First-principles data

With r2SCAN+rVV10, we obtain for AgGaBr4 in I41/a, no. 88 a density of 4.54 g/cm³, an energy above competing phases of -16 meV/atom and a cohesive energy of 2.79 eV/atom.
With r2SCAN meta-GGA, we obtain for Sr2ZnWN4 in I-4, no. 82 a density of 6.36 g/cm³ and a cohesive energy of 4.89 eV/atom.
With rev-vdW-DF2, we obtain for K4H3(OH) in Amm2 a density of 1.65 g/cm³.
When Ga2O3 (C2/m) is measured, the cohesive energy is 4.94 eV per atom (heats of formation). When Ga2O3 (α, R-3c) is measured, the density is 6.4 g/cm³. Calculations on Ga2O3 in P63/mmc with r2SCAN meta-GGA yield a density of 6.11 g/cm³ and a cohesive energy of 4.85 eV/atom.
Calculations on CsBrCl4 in P21/c, no. 14 with r2SCAN+rVV10 yield a density of 3.12 g/cm³ and a cohesive energy of 2.16 eV/atom.
Calculations on CaCuZn4 in P-6m2, no. 187 with r2SCAN meta-GGA yield a density of 6.11 g/cm³, an energy above competing phases of 0 meV/atom, a cohesive energy of 2.23 eV/atom and a states at Fermi level of 0.47 per eV per atom.
Calculations on Ca3IrCl3 in Pm-3m, no. 221 with r2SCAN+rVV10 yield a density of 3.95 g/cm³, an energy above competing phases of 122 meV/atom and a cohesive energy of 4.41 eV/atom.
Calculations on TaV4C5 in I4/m, no. 87 with r2SCAN meta-GGA yield a density of 7.83 g/cm³, an energy above competing phases of 88 meV/atom, a cohesive energy of 7.01 eV/atom and a states at Fermi level of 0.54 per eV per atom.
With r2SCAN meta-GGA, we obtain for LiBaAuBiAs in P4/nmm a density of 8.09 g/cm³, an energy above competing phases of 22 meV/atom, a cohesive energy of 3.26 eV/atom and a states at Fermi level of 0.19 per eV per atom.
With BEEF-vdW, we obtain for TiMo2 in I4/mmm, no. 139 a density of 8.34 g/cm³ and a states at Fermi level of 0.76 per eV per atom.
With r2SCAN meta-GGA, we obtain for Ge3SiS2F6 in P31m, no. 157 a density of 3.54 g/cm³, an energy above competing phases of 137 meV/atom and a cohesive energy of 4.21 eV/atom.
Measurements on Li2CrO4 (phenacite structure, R-3) find a density of 2.426 g/cm³. With r2SCAN meta-GGA, we obtain for dilithium chromate in Cmcm, no. 63 a density of 2.89 g/cm³, an energy above competing phases of 26 meV/atom and a cohesive energy of 4.69 eV/atom.